- clean GaP(110), etch step *PH + HCl(g) → Cl (on 1 Ga) + *PH-H (HCl splitting its H-Cl bond; once the site has reacted with 1 HCl), 1.25 nm² surface cell: transition-state theory on HSE06-D3(BJ)//r2SCAN+rVV10 (remark: not checked against measurements) log10 of the reaction rate per free site (s⁻¹) from the gas at 1 Torr and 250 °C 1.7, log10 of the reaction rate per free site (s⁻¹) from the gas at 1 Torr and 600 °C 2.3, log10 of the rate constant (s⁻¹) from the adsorbed state at 25 °C -3.1, log10 of the rate constant (s⁻¹) from the adsorbed state at 250 °C 3.9, log10 of the rate constant (s⁻¹) from the adsorbed state at 600 °C 7.7
- Si-C bond breaking by acid hydrolysis (H3O⁺, aqueous) in the Si(OH)3-CH3 cluster model of a low-dielectric-constant organosilicate, dissociative mechanism, 4 additional explicit waters, etchant concentration 1 mol/L: PBE0-D3(BJ)/SMD//B3LYP-D4 (remark: this method missed its lab check; in ωB97M-V/SMD it lies below a neighboring minimum, so is no barrier from that side; probably too high, as the hydronium must stay beside the bond) ΔG(separated reactants → TS2) at 25 °C (H transfer) 119.9 kJ mol⁻¹
- bare Ru(0001), band of the in-plane vibration of H bonded to three Ru (mixed with the up-and-down vibration of H bonded to three Ru; the higher in wavenumber of 2 such; one mode per cell) at the reacting site before the step SiH3* → SiH2* + H* (earlier: SiH4 dissociates at its bond to H), 1.0 nm² cell: r2SCAN+rVV10 (remark: not checked against measurements; other bonds also changed, which the equation doesn't show) infrared intensity per cell for polarization perpendicular to the surface 0.4 km/mol
- Ge(110), with one H on each top Ge atom, etch step (*Ge)(*GeH)2Ge• + PF5(g) → (*Ge)(*GeH)2GeF + PF4(g) (the dangling bond taking F from PF5), 1.36 nm² cell: r2SCAN+rVV10 (remark: this method missed its lab check on barriers; a state is metallic, and so sensitive to the k-mesh; semilocal DFT tends to lower or remove radicals' barriers) E(TS) − E(adsorbed reactants) 0.78 eV, effective barrier (largest energy rise from an earlier to a later state along the pathway, including desorption) 0.99 eV
- monoclinic ZrO2 (space group P21/c), Cl on O's site next to interstitial H, charge -1, spin 1/2, on the O site with 3 Zr at a mean 2.09 Å, about C1 symmetry, nucleus: Zr with 7 O at 2.05 to 2.28 Å, 3.17 Å from the atom with the most spin: PBEsol on HSE06 geometries local spin population from Voronoi analysis 0.120 electrons
- NH2NH on CO/Ir(111) at a precoverage of 7.8 CO/nm², surface cell area 1.03 nm²: r2SCAN+rVV10//rev-vdW-DF2 (remark: the same calculation in rev-vdW-DF2 missed its lab check on clean surfaces; the layer rearranges into a higher form than its reference, and a lower one may exist) formation energy ΔE_f with respect to gaseous NH3 and H2 0.67 eV, adsorption energy penalty vs. the clean surface (positive = weaker binding) 0.40 eV
- Pt2Si (space group I4/mmm), free-standing 0.66 nm thick (101) film, 6 atomic layers, both faces Pt-terminated and cut 0.82 Å above the next Si layer, 300 K, current along [010]: r2SCAN (remark: not checked against measurements) conductance per unit width in the ballistic limit (Fermi energy shifted by -0.2 eV) 4.04 G₀/nm, conductance per unit width in the ballistic limit (Fermi energy shifted by -0.1 eV) 4.09 G₀/nm, conductance per unit width in the ballistic limit (Fermi energy shifted by +0.1 eV) 4.28 G₀/nm, conductance per unit width in the ballistic limit (Fermi energy shifted by +0.2 eV) 4.83 G₀/nm
- one additional F atom incorporated in an amorphous Ti37Al27C36 matrix, mean value for the set of cells: r2SCAN (remark: not checked against measurements; a site's energy may be too low, if the glass itself settled; a cell of the glass isn't fully settled; the settled glass's own saddles weren't calculated, which makes the barrier unsure; a most stable site has a host atom moved to another place, and a lower one may have been missed; the glass itself settled at a site, which makes this unsure; a learned potential made the glass) zero-point correction to the activation energy of diffusion -0.01 eV